First-principles data

InGa3P3Sb (P3m1), (11-20) surface, 8.1 Å film by HISS+SOC => E_vac − E_VBM 5.52 eV
In4GaP2As3(100) surface (C2, no. 5), t_film = 18.7 Å by HISS => E_vac − E_VBM 5.07 eV
Tl3In2I5(110) surface (C2/m, no. 12), t_film = 9.2 Å by LDA => E_vac − E_VBM 5.40 eV
LaTaN2O(010) surface (Pbcm, no. 57), t_film = 8.4 Å by vdW-DF => E_vac − E_VBM 5.04 eV
Pb3Sn2S5(100) surface (C2/m, no. 12), t_film = 10.6 Å by HSE06 => E_vac − E_VBM 5.22 eV
MgZrN2(101) surface (I4_1/amd, no. 141), t_film = 8.0 Å by r2SCAN => E_vac − E_VBM 4.49 eV
In3P2Sb(110) surface (Cmc2_1, no. 36), t_film = 4.2 Å by HISS+SOC => E_vac − E_VBM 5.98 eV
AsS2, V_S^0 (next to 1 S) in a sheet, simulation box of 30 atoms by vdW-DF2 => E_vac − E_VBM 5.77 eV
FePb2C6N6 (P-3, no. 147), two-dimensional (2D) nanosheet, layer number N = 1 by TASK => E_vac − E_VBM 4.61 eV
Mg3Se2Te(010) surface (Cc, no. 9), t_film = 13.0 Å by PBEsol => E_vac − E_VBM 6.12 eV
Hf2S3Se, two-dimensional (2D) nanosheet by PBEsol => E_vac − E_VBM 6.00 eV
CuAlSe2 (P42/m), (101) surface, 8.3 Å film by LDA => E_vac − E_VBM 5.78 eV
ScGeTaO6(100) surface (P4_2nm, no. 102), t_film = 4.6 Å by HSEsol => E_vac − E_VBM 9.05 eV
InSbSe, two-dimensional (2D) nanosheet by r2SCAN (remark: doubtful) => E_vac − E_VBM 5.42 eV
titanium orthosilicate(100) surface (P-42_1m, no. 113), t_film = 8.7 Å by r2SCAN => E_vac − E_VBM 8.00 eV
ilmenite-type ZnTiO3 (R-3), (10-11) surface, 4.2 Å film by PBEsol => E_vac − E_VBM 6.33 eV